According to r²SCAN, interstitial N (N_i) in B4 zinc(II) oxide (charge 0, Cs symmetry, local vibrational mode: the 2nd highest of 3, an asymmetric Zn-N-Zn stretch) has a fraction of the mode's kinetic energy localized on the defect's N atom of 0.91, a kinetic energy fraction of the mode localized on the larger contributor of the 2 Zn neighbors at 1.93 Å from the defect N of 0.04, a squared amplitude of the normalised mass-weighted eigenvector on a Zn atom 1.93 Å from the defect N, smaller of 2 such values of 0.03 and a vibration angle of the defect's N atom with respect to the c-axis of 41 deg.
At the B2GP-PLYP-D3(BJ)//ωB97X-D3(BJ) level, the gas-phase dissociative ionization e⁻ + Si(NH2)(OMe) → Si(NH2)⁺ + OCH3 + 2 e⁻ (remark: not checked against measurements) shows a thermochemical threshold at 0 K of 11.39 eV.
According to CCSD(T)//ωB97X-D3(BJ), the gas-phase dissociative ionization e⁻ + AcOEt → CH3C(O)OCH2 + CH3⁺ + 2 e⁻ (parent molecule: ethyl acetate) (remark: a structure keeps a stray imaginary mode) has a thermochemical threshold at 0 K of 13.60 eV.
According to r²SCAN + T-matrix and Boltzmann transport, a substitutional Si impurity at the Sb site (SiSb) in aluminum antimonide (AlSb) [F-43m] (net charge -1 per defect, number density 1 x 10^20/cm^3, scattering by free charge carriers excluded) (remark: this method missed its lab check on dopants that give free carriers; the defect's scattering is probably a little low) has a κL reduction at 300 K of 49 % and a defect contribution to the thermal resistivity at 300 K of 15 m K/kW.